r²SCAN+rVV10 gives a C atom (bonded to 2 H, C and S) of intact adsorbed EtSH on bare α-Al2O3(0001) (coverage 0.73 per nm²) a C-H bond distance of 1.09 Å, a C–C bond length of 1.52 Å, a C-S bond distance of 1.84 Å and a height above the topmost non-hydrogen atom of the adsorbate-free surface of 2.8 Å.
r²SCAN+rVV10 predicts that a C atom (bonded to H and 2 C, and to Mo of the surface; C-C 1.43 to 1.45 Å, C-surface Mo 2.58 Å) of intact adsorbed aniline on bare Mo(110) (coverage 0.89 per nm²) has a C-H bond distance of 1.09 Å and a height above the topmost non-hydrogen atom of the adsorbate-free surface of 2.3 Å.
r²SCAN+rVV10 predicts that a C atom (in C3H7O; bonded to 3 H and C; one of 2 alike) of reacted acetone (turned into C3H7O (with H from the slab, on Si)) on hydrogen-passivated Si0.5Ge0.5(100)-2×1 surface (one H on each dimer atom) (adsorbed at an areal density of 0.82/nm²) (remark: one random arrangement of the alloy; other products may be lower) has a C-H bond distance of 1.09 Å, a C–C bond length of 1.51 Å and a height above the topmost non-hydrogen atom of the adsorbate-free surface of 2.9 Å.
r²SCAN+rVV10 predicts that a C atom (bonded to H, 2 C and Hf; one of 5 alike) of intact adsorbed HfCp(NMe2)3 on bare (-111) surface of monoclinic ZrO2 (adsorbed at an areal density of 0.75/nm²) has a C-H bond distance of 1.08 Å, a shortest C-C bond distance of 1.40 Å, a length of the longest carbon–carbon bond of 1.42 Å, a C-Hf bond distance of 2.57 Å and a height above the topmost non-hydrogen atom of the adsorbate-free surface of 3.1 Å.
r²SCAN+rVV10 predicts that a C atom (in CH3O2S; bonded to 3 H and S) of reacted MeSO3H (split into CH3O2S (on W) and OH (on W)) on bare W(110) (coverage 0.88 per nm²) (remark: other products may be lower) has a C-H bond distance of 1.09 Å, a C-S bond distance of 1.78 Å and a height above the topmost non-hydrogen atom of the adsorbate-free surface of 3.7 Å.
r²SCAN+rVV10 gives a C atom (bonded to H and C, and to Al and 2 Ni of the surface; one of 2 alike) of intact adsorbed C2H2 on bare NiAl(110) (coverage 1.08 per nm²) a C-H bond distance of 1.09 Å, a C–C bond length of 1.39 Å, a C–Al bond length to the surface of 2.01 Å, a d_min(C_ads–Ni_surf) of 2.08 Å, a maximum C–Ni bond distance to the substrate of 2.09 Å and a height above the topmost non-hydrogen atom of the adsorbate-free surface of 1.3 Å.
r²SCAN+rVV10 gives a C atom (in a molecule with no bond to the surface; bonded to H and 2 C; one of 5 alike) of intact adsorbed aniline on CH3-terminated amorphous SiO2 (4.1 Si-CH3 nm⁻²) (adsorbed at an areal density of 0.69/nm²) (remark: one small patch, and a learned potential made the glass) a C-H bond distance of 1.09 Å, a shortest C-C bond distance of 1.39 Å, a length of the longest carbon–carbon bond of 1.40 Å and a height above the topmost non-hydrogen atom of the adsorbate-free surface of -0.5 Å.
r²SCAN+rVV10 gives a C atom (in C14H17Ru; bonded to H, 2 C and Ru; one of 7 alike) of the adsorbed product of the step Ru(EtCp)2 → C14H17Ru* + H* (Ru(EtCp)2 dissociates at a C-H bond of an ethyl's CH3) on 0.25 ML O(hcp)/Ru(0001)-(2×2) (adsorbed at an areal density of 0.99/nm²) (remark: the product may have lower forms) a C-H bond distance of 1.08 Å, a shortest C-C bond distance of 1.42 Å, a length of the longest carbon–carbon bond of 1.45 Å, a C-Ru bond distance of 2.16 Å and a height above the topmost non-hydrogen atom of the adsorbate-free surface of 1.9 Å.
r²SCAN+rVV10 gives a C atom (bonded to H, O and C) of intact adsorbed benzaldehyde on hydroxylated monoclinic HfO2(-111), with 2.3 terminal OH and 2.3 bridging OH per nm² (coverage 0.76 per nm²) a C-H bond distance of 1.10 Å, a C-O bond distance of 1.23 Å, a C–C bond length of 1.45 Å and a height above the topmost non-hydrogen atom of the adsorbate-free surface of 1.5 Å.
r²SCAN+rVV10 gives a C atom (in C5H5; bonded to H and 2 C, and to Cu of the surface; one of 4 alike) of the adsorbed product of the step RuCp2 → Ru(C5H5)* + C5H5* on bare Cu(111) surface (adsorbed at an areal density of 1.14/nm²) (remark: the product may have lower forms) a C-H bond distance of 1.08 Å, a shortest C-C bond distance of 1.42 Å, a length of the longest carbon–carbon bond of 1.44 Å, a C–Cu bond length to the surface of 2.18 Å and a height above the topmost non-hydrogen atom of the adsorbate-free surface of 2.2 Å.
r²SCAN+rVV10 gives a C atom (in C2H5; bonded to 2 H and C, and to Si of the surface) of reacted AlEt3 (split into C4H10Al (on Ni) and C2H5 (on Si)) on pristine NiSi(010) in the Pnma setting with b as the smallest lattice parameter (adsorbed at an areal density of 0.89/nm²) (remark: the thin slab distorts; the surface is metastable, as it has a lower form; other products may be lower) a C-H bond distance of 1.10 Å, a C–C bond length of 1.52 Å, a C–Si bond length to the surface of 1.91 Å and a height above the topmost non-hydrogen atom of the adsorbate-free surface of 1.9 Å.
r²SCAN+rVV10 predicts that a C atom (in C9H24HfN3; bonded to 2 H, N and C; one of 3 alike) of the adsorbed product of the step Hf(NEtMe)4 → Hf(NEtMe)3* + NEtMe* on bare w-ZnO(10-10) (adsorbed at an areal density of 0.75/nm²) (remark: the product may have lower forms) has a C-H bond distance of 1.10 Å, a C-N bond distance of 1.48 Å, a C–C bond length of 1.52 Å and a height above the topmost non-hydrogen atom of the adsorbate-free surface of 2.8 Å.
r²SCAN+rVV10 gives a C atom (in C5H8O2; bonded to H and 2 C) of reacted acetylacetone (enol) (inserted into a surface Si-Si bond) on NH2/H-terminated Si(100)-(2×1) (one of each per dimer, all NH2 on the same side of the dimer row) (adsorbed at an areal density of 0.85/nm²) (remark: other products may be lower) a C-H bond distance of 1.08 Å, a shortest C-C bond distance of 1.34 Å, a length of the longest carbon–carbon bond of 1.51 Å and a height above the topmost non-hydrogen atom of the adsorbate-free surface of 0.8 Å.
r²SCAN+rVV10 predicts that a C atom (in CH3; bonded to 3 H, and to Ir of the surface; one of 2 alike) of reacted GaMe3 (split into CH3Ga (on Ir) and 2 × CH3 (on Ir)) on bare Ir(111) surface (adsorbed at an areal density of 0.98/nm²) (remark: other products may be lower) has a C-H bond distance of 1.09 Å, a C–Ir bond length to the surface of 2.11 Å and a height above the topmost non-hydrogen atom of the adsorbate-free surface of 2.2 Å.
r²SCAN+rVV10 predicts that a C atom (in C12H13Ru; bonded to H and 2 C, and to 2 Ru of the surface) of reacted (benzene)(1,3-cyclohexadiene)ruthenium (split into C12H13Ru (on Al and Ru) and H (on Ru)) on clean (110)-oriented RuAl surface (adsorbed at an areal density of 1.00/nm²) (remark: other products may be lower) has a C-H bond distance of 1.19 Å, a shortest C-C bond distance of 1.45 Å, a length of the longest carbon–carbon bond of 1.48 Å, a d_min(C_ads–Ru_surf) of 2.16 Å, a maximum C–Ru bond distance to the substrate of 2.43 Å and a height above the topmost non-hydrogen atom of the adsorbate-free surface of 1.9 Å.
r²SCAN+rVV10 gives a C atom (in C7H6O; bonded to H and 2 C; one of 5 alike) of reacted benzaldehyde (inserted into a surface Si-N bond) on a-Si3N4 with 4.3 NH2/nm² and 4.3 NH/nm² (adsorbed at an areal density of 0.86/nm²) (remark: one small patch, and a learned potential made the glass; the surface is metastable, as it has a lower form; other products may be lower) a C-H bond distance of 1.08 Å, a C–C bond length of 1.39 Å and a height above the topmost non-hydrogen atom of the adsorbate-free surface of 2.8 Å.
r²SCAN+rVV10 predicts that a C atom (in C4H10AlO; bonded to 3 H and Al) of reacted AlMe2(OiPr) (split into C4H10AlO (on Co and Si) and CH3 (on Si)) on bare CoSi2(111), ending in a Si-Co-Si trilayer (coverage 0.91 per nm²) (remark: other products may be lower) has a C-H bond distance of 1.09 Å, a C-Al bond distance of 1.94 Å and a height above the topmost non-hydrogen atom of the adsorbate-free surface of 3.5 Å.
PBEsol at r²SCAN's lattice gives C replacing O next to a H interstitial in β-Ga2O3 [C2/m, No. 12] (charge +3, at a 3-fold site of O, C1 but nearly Cs symmetry) a bond length r(C–H) in the defect centre of 1.107 Å.
r²SCAN+rVV10 gives a C atom (in C10H8Co; bonded to H, 2 C and Co; one of 8 alike) of reacted CoCp2 (split into C10H8Co (on Co) and 2 × H (on Co)) on bare Co(0001) surface (adsorbed at an areal density of 1.19/nm²) (remark: other products may be lower) a C-H bond distance of 1.08 Å, a shortest C-C bond distance of 1.42 Å, a length of the longest carbon–carbon bond of 1.45 Å, a C-Co bond distance of 2.03 Å and a height above the topmost non-hydrogen atom of the adsorbate-free surface of 2.8 Å.
r²SCAN+rVV10 gives a C atom (in C4H10Al; bonded to 3 H and C; C-C 1.53 Å) of reacted AlEt3 (split into C4H10Al (on O) and C2H5 (on Ga)) on amorphous InGaZnO4 surface with OH at an areal density of 6.9 nm⁻² (adsorbed at an areal density of 0.86/nm²) (remark: one small patch, and a learned potential made the glass; the surface is metastable, as it has a lower form; other products may be lower) a C-H bond distance of 1.09 Å and a height above the topmost non-hydrogen atom of the adsorbate-free surface of 2.1 Å.
r²SCAN gives C on N's site next to interstitial H in wurtzite AlN [P63mc] (charge 0, Cs symmetry) a bond length r(C–H) in the defect centre of 1.092 Å and a net spin magnetic moment of 0 μB.
r²SCAN+rVV10 gives a C atom (bonded to 2 H, O and C; one of 4 alike) of gaseous tetraethoxozirconium (Zr(OEt)4) (single molecule in vacuum) a C-H bond distance of 1.10 Å, a C-O bond distance of 1.40 Å and a C–C bond length of 1.52 Å.
r²SCAN+rVV10 gives a C atom (bonded to 2 H and 2 C; one of 2 alike) of intact adsorbed trimethyl(pyrrolidino)silane on bare TiN(100) (coverage 0.86 per nm²) a C-H bond distance of 1.09 Å, a shortest C-C bond distance of 1.52 Å, a length of the longest carbon–carbon bond of 1.53 Å and a height above the topmost non-hydrogen atom of the adsorbate-free surface of 3.4 Å.
r²SCAN+rVV10 predicts that a C atom (bonded to 3 H and Si; one of 12 alike) of gaseous bis(bis(trimethylsilyl)amido)tin (Sn(hmds)2) (single molecule in vacuum) has a C-H bond distance of 1.09 Å and a C-Si bond distance of 1.88 Å.
r²SCAN+rVV10 gives a C atom (bonded to H, N and C; one of 2 alike) of gaseous 1,4-di-tert-butyl-1,4-diazabutadiene (tBu-dad) (isolated molecule) a C-H bond distance of 1.10 Å, a C-N bond distance of 1.27 Å and a C–C bond length of 1.46 Å.